Calculated properties

Q: What does DFT (PBEsol) give for Ga6AsSb5 [No. 25] (remark: without LO-TO splitting)?
A: The highest zone-center phonon frequency is 243 cm⁻¹.

Task: estimate the DFT (PBEsol) result for SrB2S4 [No. 87] (remark: without LO-TO splitting).
Answer: highest zone-center phonon frequency 780 cm⁻¹